Ca6AuN3Br2 [P-3m1] | r²SCAN | distance to the next valence band 0.00 eV
SrZn2(AsO4)2 [P21/c, No. 14] | r²SCAN | distance to the next valence band 0.00 eV
Ba2LaAg5Se6 [C2/m, No. 12] | r2SCAN+rVV10 | distance to the next valence band 0.18 eV
PdO2 [R-3m, No. 166] | r2SCAN+rVV10 | distance to the next valence band 1.21 eV
Rb2ZnBr4 [P21/c, No. 14] | r2SCAN+rVV10 | distance to the next valence band 0.00 eV
NaMg2RhH8 [P-3m1, No. 164] | r²SCAN | distance to the next valence band 1.78 eV
NaLi2AsF6 [R3, No. 146] | r²SCAN | distance to the next valence band 1.60 eV
TlAlF4 [P4/mmm, No. 123] | r²SCAN | distance to the next valence band 1.45 eV
CH3ON5 [Cc] | r2SCAN+rVV10 | distance to the next valence band 0.00 eV
LiNb3Cl8 [Cmce] | r²SCAN | distance to the next valence band 0.03 eV
ThSnI6 [P-31c, No. 163] | r2SCAN+rVV10 | distance to the next valence band 0.63 eV
Cs4CaMg3F12 [R-3m, No. 166] | r²SCAN | distance to the next valence band 0.00 eV
Li3Ca2TaS6 [C2/m, No. 12] | r²SCAN | distance to the next valence band 0.01 eV
Cs2TlBr3 [C2/m, No. 12] | r2SCAN+rVV10 | distance to the next valence band 0.00 eV
Ba3CaSn2 [Ibam, No. 72] | r²SCAN | distance to the next valence band 0.00 eV
C3H6ClN3 [P21/c, No. 14] | r2SCAN+rVV10 | distance to the next valence band 0.00 eV
TaCu3Po2Se2 [Cmm2] | r2SCAN+rVV10 | distance to the next valence band 0.02 eV
Ba2Sn3O8 [C2/m, No. 12] | r²SCAN | distance to the next valence band 0.32 eV
ReO2F3 [P21/c] | r2SCAN+rVV10 | distance to the next valence band 0.00 eV
CsLiBeH4 [P21/m, No. 11] | r²SCAN | distance to the next valence band 0.30 eV
PbAl2Ti2O8 [P-3, No. 147] | r²SCAN | distance to the next valence band 0.38 eV
CdI2 [R-3m] | r2SCAN+rVV10 | distance to the next valence band 0.00 eV
Rb3CeAc3O8 [R-3m, No. 166] | r²SCAN | distance to the next valence band 0.00 eV
Sr3MoO6 [P21/c] | r²SCAN | distance to the next valence band 0.00 eV
Na4CaSi2Se6 [C2, No. 5] | r²SCAN | distance to the next valence band 0.17 eV
TlNbO4 [P2/c, No. 13] | r²SCAN | distance to the next valence band 0.01 eV
LiCaBi [Pnma] | r2SCAN+rVV10 | distance to the next valence band 0.15 eV
Fr2USe4 [I4/mmm, No. 139] | r2SCAN+rVV10 | distance to the next valence band 0.00 eV
CaCuN [C2/c, No. 15] | r²SCAN | distance to the next valence band 0.07 eV
Sm2Bi2Ti3O12 [I4/mmm, No. 139] | r²SCAN | distance to the next valence band 0.00 eV
SrCaSn2O6 [Pmn21, No. 31] | r²SCAN | distance to the next valence band 0.00 eV
CaZrO3 [I4/mcm, No. 140] | r²SCAN | distance to the next valence band 0.00 eV